When CB electrons in thortveitite-type zinc pyrovanadate is calculated with r2SCAN + spin-orbit coupling, the S (600 K, doping 1e+18 cm⁻³) is -787 μV/K, the S (600 K, doping 1e+19 cm⁻³) is -588 μV/K, the S (600 K, doping 1e+20 cm⁻³) is -392 μV/K and the S (600 K, doping 1e+21 cm⁻³) is -207 μV/K.